Calculated properties

the gas-phase reaction Mo(CO)5 + SiH3NHSiH3 → MoH(N(SiH3)2)(CO)5 (second reactant: a molecular model of an imide bridge; surface modeled: silicon nitride) was studied in transition-state theory with Eckart tunneling on PW6B95-D3(BJ)//ωB97X-D3(BJ) (remark: not checked against measurements), where its log10 of the high-pressure-limit rate constant (cm³ molecule⁻¹ s⁻¹) at 100 °C equals -27.9, its log10 of the high-pressure-limit rate constant (cm³ molecule⁻¹ s⁻¹) at 200 °C equals -25.3, its log10 of the high-pressure-limit rate constant (cm³ molecule⁻¹ s⁻¹) at 300 °C equals -23.5 and its log10 of the high-pressure-limit rate constant (cm³ molecule⁻¹ s⁻¹) at 400 °C equals -22.3. an orthorhombic (Pca2_1) HfO2(001) ferroelectric capacitor with N-terminated TaN(111) electrodes at zero bias (8 cation planes thick, rock-salt TaN strained to fit the film, abrupt single-domain model, polarization counted from cubic fluorite, at the interface that the polarization points toward) was studied in r2SCAN+rVV10 (remark: not checked against measurements; an electrode reconstructed; the film reconstructed here), where its 2D density of Hf(film)···Ta(electrode) close contacts equals 25.5 per nm², its d_min(Hf_film–Ta_electrode) equals 2.88 Å and its average Hf–Ta contact length (Hf in the film, Ta in the electrode) equals 3.48 Å. A Zn atom (bonded to 4 O; 3.72 Å from the defect) at an O vacancy holding two H (charge 0; as two H on metals; the missing O was bonded to 2 In and 1 Zn; nearest metals In at 2.1 Å, In at 2.5 Å, Zn at 2.5 Å, Zn at 2.6 Å and Zn at 3.7 Å) in reduced-density amorphous InGaZnO4 (ρ = 4.75 g cm⁻³) was studied in LAK on r2SCAN geometries (remark: such values missed their lab check; a learned potential made the glass), where its ⁶⁷Zn quadrupolar coupling constant C_Q equals -16.5 MHz. A Zn atom (bonded to 4 O; 2.49 Å from the defect) at an O vacancy holding one H (charge +1; as H on metal; the missing O was bonded to 1 In and 3 Zn; nearest metals Zn at 1.7 Å, In at 2.1 Å, Zn at 2.2 Å, Zn at 2.5 Å and Zn at 3.1 Å) in In-Zn-O in the amorphous phase (In:Zn at. ratio 1:3) was studied in r²SCAN (remark: such values missed their lab check; a learned potential made the glass; the sign means little, as η is near 1), where its ⁶⁷Zn quadrupolar coupling constant C_Q equals 18.5 MHz and its quadrupolar asymmetry equals 0.96.